A Ga atom (bonded to 4 O; 3.61 Å from the defect) at an O vacancy (charge 0; the missing O was bonded to 3 In and 1 Ga; nearest metals Ga at 1.8 Å, In at 2.0 Å, In at 2.3 Å, In at 2.6 Å and Ga at 3.6 Å) in amorphous InGaZnO₄ (a-InGaZnO₄) was studied in LAK on r²SCAN geometries (remark: such values missed their lab check; a learned potential made the glass; it may ionize in a larger cell), where its gallium-71 quadrupolar coupling C_Q equals 12.3 MHz.
Within r²SCAN+rVV10, the reaction O-SiMe3* + WF6 → O-WF5* + SiMe3F (inhibitor's displacement; following O-H* + SiMe3(NMe2) → O-SiMe3* + HNMe2; the grafted Si is bonded to one O of the surface) on hydroxylated α-cristobalite SiO₂(101) with 4.9 single silanols per nm² (cell cross-section 1.63 nm² parallel to the surface) is found to have a ΔZPE‡ (transition state minus adsorbed state) of 0.03 eV, a change in the transition-state energy on including ZPE, versus separated reactants of 0.04 eV, a ZPE shift of the initial-state adsorption energy (before reaction) of 0.01 eV and a change in zero-point energy from the separated reactants to the separated products of 0.02 eV.